Calculations on the aqueous cleavage of the Ti-O bond of Ti(OH)3-OTi(OH)3 (a cluster model of TiO2) by F⁻ (3 further explicit waters, etchant at 1 mol/L, a path on which the metal first binds the new group) with PBE0-D3(BJ)/SMD//B3LYP-D4 (remark: this method missed its lab check; the metal has fewer neighbors than in many solids, so may react far more easily than its film; the metal may hold too few waters; ωB97M-V's barriers on metals are below measured ones; forms with a further bridge, which can be much lower, were left out) yield an overall free-energy barrier ΔG‡ (25 °C, largest climb from the reactants or any earlier minimum) of 41.4 kJ mol⁻¹ and a per-bond log10 TST rate (rate in s⁻¹) for 1 M etchant at T = 25 °C of 5.5.
Calculations on the Si(GeH₃)₃-H + H₂O₂ reaction (aqueous Si-H oxidation, cluster model of SiGe) (3 further explicit waters, etchant at 1 mol/L, an alternative to the lowest path found, one-step oxidation) with ωB97M-V/SMD//B3LYP-D4 (remark: this method missed its lab check; probably too high, as this functional overestimates saddles with a long O-O bond) yield an overall free-energy barrier ΔG‡ (25 °C, largest climb from the reactants or any earlier minimum) of 175.8 kJ mol⁻¹.
With r²SCAN-D4/SMD//B3LYP-D4, we obtain for the aqueous cleavage of the Si-Ge bond of SiH(OH)2-GeH3 (a cluster model of SiGe) by HF2⁻ (3 further explicit waters, etchant at 1 mol/L, associative path) (remark: this method missed its lab check; ωB97M-V's barriers for Ge and SiGe are far above those from measured etch rates) an overall free-energy barrier ΔG‡ (25 °C, largest climb from the reactants or any earlier minimum) of 41.3 kJ mol⁻¹ and a per-bond log10 TST rate (rate in s⁻¹) for 1 M etchant at T = 25 °C of 5.6.
With DLPNO-CCSD(T)/CBS//B3LYP-D4 plus ωB97M-V/SMD solvation, we obtain for the reaction Si(OH)₃-SiH₃ + OH⁻ (Si-Si cleavage, aqueous, Si cluster model) (1 further explicit water, etchant at 1 mol/L, associative path) (remark: this method missed its lab check; with so few waters the separated reactants lie too high, so the etchant seems too reactive) an overall free-energy barrier ΔG‡ (25 °C, largest climb from the reactants or any earlier minimum) of 51.3 kJ mol⁻¹ and a per-bond log10 TST rate (rate in s⁻¹) for 1 M etchant at T = 25 °C of 3.8.